{"formula": "Mn2 P2 S5 Se1", "case": "isolated sheet", "xc": "PBE", "remark": "not the ground state; doubtful: it includes the strain energy of another functional's geometry", "mixing energy relative to isostructural MnPSe3 and MnPS3 sheets [meV per atom]": 1.891}